Calculations on AgAt(110) surface [F-43m, #216] (11.7 Å thin film) with r2SCAN+D3(BJ) (remark: doubtful: the cells may differ in a second way, such as a distortion that only some of them made, so their differences needn't come from the stated change) yield an E_vac − E_CBM of 4.58 eV.
With r2SCAN+D3(BJ)-ATM+SOC, we obtain for B substituting for C (B_C) in Mo2GaC MAX phase [P63/mmc, #194] (on 1 of 8 sublattice sites) a DOS near E_F (about ±0.4 eV) of 0.533 states/eV per atom.
Calculations on a 2D form of HBiSe2O6 [Cc, #9] (3 layers thick) with SCAN (remark: doubtful) yield an IP of 5.80 eV.
Calculations on a neutral vacant Sr site (Va_Sr) (site 1 of 2) in Sr2CaSnTe4 [P2/m, #10] (32 atoms per supercell, pure elements as reference) with HSE06 (remark: doubtful: it includes the strain energy of another functional's geometry) yield a defect formation energy of 4.85 eV.
Calculations on CoNi2Cu3Al6 [Cmmm] with MACE-MPA-0 (machine-learned potential) yield a compression modulus of 152 GPa.
Calculations on a (100)-oriented film of Rb2NbO3F (thickness: approx. 10 Å) with HSE06 yield an IP of 4.64 eV.
Calculations on BeHg3Te2S2 [Cmm2] with GGA-PBEsol yield a maximum zone-centre vibrational frequency of the computational cell of 535.6 cm^-1.
Calculations on the (100) surface of PtCu3 [I4/mmm] (5.6 Å film) with LDA yield a DOS near E_F (about ±0.2 eV) of 0.383 states/eV per atom.
Calculations on Zn4STe3(100) surface [I-42m, #121] (5.9 Å thin film) with PBEsol+D3 yield an IP of 5.55 eV.
With r2SCAN+D3(BJ), we obtain for a 2D form of InSb3S2Te4 [P1, #1] (2 layers thick) (remark: doubtful) an IP of 5.44 eV.
With HSE06, we obtain for Au substituting for Pd (Au_Pd) (next to 8 Pd and 4 W) in WPd7 [I4/mmm, #139] (on 1 of 28 sublattice sites) (remark: doubtful: it includes the strain energy of another functional's geometry) a ΔE_sub of 0.92 eV.
Calculations on Ti substituting for Hf (next to 6 N) in Hf2VCN2 [P3m1] (1 in 8) with r2SCAN+SOC (remark: doubtful: the cells may differ in a second way, such as a distortion that only some of them made, so their differences needn't come from the stated change) yield a DOS near E_F (about ±0.4 eV) of 0.345 states/eV per atom.